Computed values

MACE-MPA-0 (machine-learned potential) predicts that the (110) surface plane of NaPbIrH6 [F-43m] (slab thickness = 7.8 Å) has a γ_surf of 0.24 J m⁻².
HSE06 gives the (100) surface plane of SrCo2Ga5 [Immm] (slab thickness = 4.0 Å) an electronic DOS in a window of about ±0.2 eV centered on the Fermi energy of 0.356 states/eV per atom.